Calculations on Si4CSn3 (Pm) (at 2 GPa) with r2SCAN+rVV10 (remark: doubtful: the k-mesh, or the interpolation on it, may be too coarse) yield a density of states within about 0.2 eV of the Fermi level of 0.188 states/eV per atom.
With DFT-PBEsol, we obtain for Sr2HfMnO6 (P4/mmm, #123) (under 20 GPa) (remark: not the ground state; doubtful) a density of states within about 0.2 eV of the Fermi level of 0.090 states/eV per atom and a spin polarisation near the Fermi level of 99.45 %.